Simulation summary

B3LYP-D4/C-PCM run on intermediate in the aqueous cleavage of the Si-O bond of Si(OH)3-OSO2OH (a cluster model of SiO2 in sulfuric acid) by acid hydrolysis with H3O⁺, 3 further explicit waters, etchant at 1 mol/L, associative path; at this point: adduct finished: r(Si–O_leaving) = 1.745 Å
B3LYP-D4/C-PCM run on the second transition state in the aqueous cleavage of the Si-O bond of Si(CH3)2F-OSiH3 (a cluster model of a low-k organosilicate) by F⁻, 3 further explicit waters, etchant at 1 mol/L, associative path; at this point: Si-O breaks finished: r(Si–O_leaving) = 2.714 Å, magnitude of the imaginary frequency ν‡ = 60 1/cm
B3LYP-D4/C-PCM run on TS1 for Si-O cleavage of SiF3-OSi(OH)3 (SiO2 cluster model) by H3PO4 + H3O⁺ in aqueous solution, 3 further explicit waters, etchant at 1 mol/L, its parts already together, associative path; at this point: Si-O forms and H transfer finished: r(Si–O_leaving) = 1.605 Å, magnitude of the imaginary frequency ν‡ = 165 1/cm, Si···O distance for the bond being formed = 2.234 Å, entering group–reaction centre–leaving group angle = 85 deg
B3LYP-D4/C-PCM run on first transition state in the aqueous cleavage of the Si-O bond of Si(OSiH3)2(CH3)-OSiH3 (a cluster model of a low-k organosilicate) by NH3, 3 further explicit waters, etchant at 1 mol/L, associative path; at this point: Si-N forms finished: r(Si–O_leaving) = 1.708 Å, magnitude of the imaginary frequency ν‡ = 105 1/cm, Si···N distance for the bond being formed = 2.507 Å, entering group–reaction centre–leaving group angle = 176 deg
B3LYP-D4/C-PCM run on second transition state in the aqueous cleavage of the Si-O bond of Si(CH3)3-OSi(CH3)3 by OH⁻, 3 further explicit waters, etchant at 1 mol/L, associative path; at this point: Si-O breaks finished: r(Si–O_leaving) = 2.251 Å, magnitude of the imaginary frequency ν‡ = 102 1/cm
B3LYP-D4/C-PCM run on third transition state in the aqueous cleavage of the Si-O bond of Si(OPO(OH)2)(OSiH3)2-OSiH3 (a cluster model of SiO2) by water (helped by H3PO4), 3 further explicit waters, etchant at 1 mol/L, associative path; at this point: Si-O breaks finished: r(Si–O_leaving) = 2.254 Å, magnitude of the imaginary frequency ν‡ = 86 1/cm
B3LYP-D4/C-PCM run on third transition state in the aqueous cleavage of the Si-O bond of SiH2(OH)-OSiH3 (a cluster model of hydrogen silsesquioxane) by HF with H3O⁺, 3 further explicit waters, etchant at 1 mol/L, its parts already together, associative path; at this point: H transfer finished: r(Si–O_leaving) = 1.869 Å, magnitude of the imaginary frequency ν‡ = 293 1/cm
B3LYP-D4/C-PCM run on first transition state in the aqueous cleavage of the Si-O bond of SiH2(OH)-OSiH3 (a cluster model of hydrogen silsesquioxane) by water, 3 further explicit waters, in pure water, associative path; at this point: Si-O forms and 2 H transfers finished: r(Si–O_leaving) = 1.792 Å, magnitude of the imaginary frequency ν‡ = 711 1/cm, Si···O distance for the bond being formed = 1.830 Å, entering group–reaction centre–leaving group angle = 177 deg
B3LYP-D4/C-PCM run on first TS in the Si-O bond-breaking reaction of HF2⁻(aq) with the SiO2 model cluster SiF3-OSi(OH)F2, 3 further explicit waters, etchant at 1 mol/L, associative path; at this point: Si-F forms and 2 H transfers finished: r(Si–O_leaving) = 1.592 Å, magnitude of the imaginary frequency ν‡ = 122 1/cm, Si···F distance for the bond being formed = 2.506 Å, entering group–reaction centre–leaving group angle = 79 deg
B3LYP-D4/C-PCM run on TS2 (aqueous Si–O cleavage by HF2⁻, Si(OH)2F-OSi(OH)3 cluster model of SiO2), 3 further explicit waters, etchant at 1 mol/L, associative path; at this point: H transfer finished: r(Si–O_leaving) = 1.901 Å, magnitude of the imaginary frequency ν‡ = 143 1/cm
B3LYP-D4/C-PCM run on the first transition state in the aqueous cleavage of the Si-O bond of Si(OH)2-O in the ring Si(OH)2O(SiH2O) (a cluster model of strained SiO2) by HF, 3 further explicit waters, etchant at 1 mol/L, associative path; at this point: Si-F forms finished: r(Si–O_leaving) = 1.700 Å, magnitude of the imaginary frequency ν‡ = 134 1/cm, Si···F distance for the bond being formed = 2.452 Å, entering group–reaction centre–leaving group angle = 167 deg
B3LYP-D4/C-PCM run on the intermediate in the aqueous cleavage of the Si-O bond of Si(OH)3-OPO(OH)2 (a cluster model of phosphosilicate glass) by OH⁻, 3 further explicit waters, etchant at 1 mol/L, associative path; at this point: adduct finished: r(Si–O_leaving) = 1.842 Å
B3LYP-D4/C-PCM run on fourth transition state in the aqueous cleavage of the Si-O bond of SiF3-OSi(OH)3 (a cluster model of SiO2) by NH3, 3 further explicit waters, etchant at 1 mol/L, associative path; at this point: H transfer finished: r(Si–O_leaving) = 1.854 Å, magnitude of the imaginary frequency ν‡ = 580 1/cm
B3LYP-D4/C-PCM run on TS2 for cleavage of the Si–O bond of the SiO2 model cluster Si(OH)2F-OSiH3 by H2SO4 in water, 3 further explicit waters, etchant at 1 mol/L, its parts already together, associative path; at this point: H transfer finished: r(Si–O_leaving) = 1.813 Å, magnitude of the imaginary frequency ν‡ = 497 1/cm
B3LYP-D4/C-PCM run on second TS of hydrolytic Si–O bond scission by H2O in aqueous Si(OH)3-OSi(OH)3 (a molecular model of SiO2), 1 further explicit water, in pure water, associative path; at this point: Si-O breaks and 2 H transfers finished: r(Si–O_leaving) = 1.803 Å, magnitude of the imaginary frequency ν‡ = 207 1/cm
B3LYP-D4/C-PCM run on third intermediate in the aqueous cleavage of the Si-O bond of SiF2-O in the ring SiF2O(SiH2O)4 (a cluster model of SiO2) by F⁻, 3 further explicit waters, etchant at 1 mol/L, associative path; at this point: adduct finished: r(Si–O_leaving) = 1.979 Å
B3LYP-D4/C-PCM run on second transition state in the aqueous cleavage of the Si-O bond of Si(CH2Cl)(OH)2-OSiH3 (a cluster model of a low-k film or a silane's monolayer) by OH⁻, 3 further explicit waters, etchant at 1 mol/L, associative path; at this point: Si-O breaks finished: r(Si–O_leaving) = 2.340 Å, magnitude of the imaginary frequency ν‡ = 156 1/cm
B3LYP-D4/C-PCM run on first intermediate in the aqueous cleavage of the Si-O bond of Si(OH)2F-OSiH3 (a cluster model of SiO2) by water (helped by F⁻), 3 further explicit waters, etchant at 1 mol/L, associative path; at this point: adduct finished: r(Si–O_leaving) = 1.663 Å
B3LYP-D4/C-PCM run on intermediate in the aqueous cleavage of the Si-O bond of Si(CH3)3-OSi(OH)3 (a cluster model of a silylated oxide or low-k film) by HF, 3 further explicit waters, etchant at 1 mol/L, associative path; at this point: adduct finished: r(Si–O_leaving) = 1.853 Å, internuclear separation R(Si–F) of the new bond = 1.969 Å, angle θ between the newly formed bond and the bond to the leaving group (LG) = 171 deg
B3LYP-D4/C-PCM run on second intermediate in the aqueous cleavage of the Si-O bond of Si(OH)3-OSn(OH)3 (a cluster model of a silicate of Sn) by F⁻, 3 further explicit waters, etchant at 1 mol/L, associative path; at this point: adduct finished: r(Si–O_leaving) = 1.828 Å, internuclear separation R(Si–F) of the new bond = 1.724 Å, angle θ between the newly formed bond and the bond to the leaving group (LG) = 177 deg
B3LYP-D4/C-PCM run on the second transition state in the aqueous cleavage of the Si-O bond of Si-OH at a corner of the cage Si4O6, whose other corners bear H (a cluster model of SiO2) by F⁻, 3 further explicit waters, etchant at 1 mol/L, associative path; at this point: Si-O forms finished: r(Si–O_leaving) = 1.708 Å, magnitude of the imaginary frequency ν‡ = 111 1/cm, Si···O distance for the bond being formed = 2.653 Å, entering group–reaction centre–leaving group angle = 82 deg
B3LYP-D4/C-PCM run on SiO2 cluster model Si(OSiH3)2(OCH3)-OSiH3 in the intermediate state of its Si–O bond-breaking reaction with F⁻ in water, 3 further explicit waters, etchant at 1 mol/L, associative path; at this point: adduct finished: r(Si–O_leaving) = 1.679 Å, internuclear separation R(Si–F) of the new bond = 1.780 Å, angle θ between the newly formed bond and the bond to the leaving group (LG) = 88 deg
B3LYP-D4/C-PCM run on the second transition state in the aqueous cleavage of the Si-O bond of Si(OH)3-OSn(OH)3 (a cluster model of a silicate of Sn) by acid hydrolysis with H3O⁺, 3 further explicit waters, etchant at 1 mol/L, associative path; at this point: H transfer finished: r(Si–O_leaving) = 1.751 Å, magnitude of the imaginary frequency ν‡ = 583 1/cm
B3LYP-D4/C-PCM run on first-formed intermediate in the aqueous reaction of HF2⁻ with the SiO2 model cluster Si(OSiH3)F2-OSiH3 that breaks the silicon–oxygen bond, 3 further explicit waters, etchant at 1 mol/L, associative path; at this point: adduct finished: r(Si–O_leaving) = 1.665 Å
B3LYP-D4/C-PCM run on first transition state in the aqueous cleavage of the Si-O bond of Si(CH2NH2)(OH)2-OSiH3 (a cluster model of a low-k film or a silane's monolayer) by water (helped by H3PO4), 3 further explicit waters, etchant at 1 mol/L, associative path; at this point: Si-O forms finished: r(Si–O_leaving) = 1.670 Å, magnitude of the imaginary frequency ν‡ = 102 1/cm, Si···O distance for the bond being formed = 2.295 Å, entering group–reaction centre–leaving group angle = 175 deg
B3LYP-D4/C-PCM run on the second transition state in the aqueous cleavage of the Si-O bond of Si(OH)3-OSiH3 (a cluster model of SiO2) by HF, 4 further explicit waters, etchant at 1 mol/L, associative path; at this point: H transfer finished: r(Si–O_leaving) = 1.863 Å, magnitude of the imaginary frequency ν‡ = 434 1/cm
B3LYP-D4/C-PCM run on the intermediate in the aqueous cleavage of the Si-O bond of Si(CH3)(OCH3)(CH2OC(O)(C(CH3)(=CH2)))-OCH3 by acid hydrolysis with H3O⁺, 3 further explicit waters, etchant at 1 mol/L, associative path; at this point: adduct finished: r(Si–O_leaving) = 1.893 Å
B3LYP-D4/C-PCM run on TS3 (Si(OSiH3)F2-OSiH3 + HF, Si–O cleavage path, SiO2 cluster model, aq.), 1 further explicit water, etchant at 1 mol/L, associative path; at this point: Si-O breaks finished: r(Si–O_leaving) = 2.237 Å, magnitude of the imaginary frequency ν‡ = 154 1/cm
ωB97X-D3(BJ) run on gaseous Si(O)Me⁻, singlet, anion of: methyloxosilicon finished: R_Si–O = 1.564 Å, R_Si–C = 1.968 Å, C–Si–O interatomic angle = 107 deg
B3LYP-D4/C-PCM run on intermediate in the aqueous cleavage of the Si-O bond of Si(OH)3-OSiH3 (a cluster model of SiO2) by water, 1 further explicit water, in pure water, associative path; at this point: adduct finished: r(Si–O_leaving) = 1.728 Å
B3LYP-D4/C-PCM run on the first transition state in the aqueous cleavage of the Si-O bond of Si(OH)F2-OSi(OH)3 (a cluster model of SiO2) by HF2⁻ with NH4⁺, 3 further explicit waters, etchant at 1 mol/L, its parts already together, associative path; at this point: Si-F forms finished: r(Si–O_leaving) = 1.606 Å, magnitude of the imaginary frequency ν‡ = 207 1/cm, Si···F distance for the bond being formed = 2.245 Å, entering group–reaction centre–leaving group angle = 84 deg
B3LYP-D4/C-PCM run on fourth transition state in the aqueous cleavage of the Si-O bond of SiF3-OSiH3 (a cluster model of SiO2) by H2F3⁻, 3 further explicit waters, etchant at 1 mol/L, associative path; at this point: Si-O breaks finished: r(Si–O_leaving) = 3.066 Å, magnitude of the imaginary frequency ν‡ = 53 1/cm